Calculated properties

Hf3Fe2Si3 (Cmcm) | r2SCAN meta-GGA | average energy of a set of vacancies: 2.00 eV